DFT results

Q: What does hybrid DFT (HSE06) give for a (103) slab of barium bismuth oxide (Ba$_4$Bi$_2$O) (I4mm) (top layer Bi, then 2 Ba, from the bulk band edges)?
A: The electron affinity (EA) is 3.25 eV.

Task: estimate the r2SCAN with HSE06 band edges result for substitutional Mg on the La site in lanthanum scandium aluminum oxide (La$_2$ScAlO$_6$) (P2$_1$/c).
Answer: (+/0) donor level above the valence band 0.74 eV, (+/0) donor level below the conduction band 5.17 eV, (0/−) acceptor level above the valence band 0.83 eV and (0/−) acceptor level below the conduction band 5.08 eV